{"formula": "Nb₃Si₂", "sg": "P4/mbm, tetragonal", "case": "cadmium at the niobium position (4-fold site), sublattice concentration 1/18", "xc": "r²SCAN-L", "density of states within about 0.4 eV of the Fermi level [states/eV per atom]": 0.499}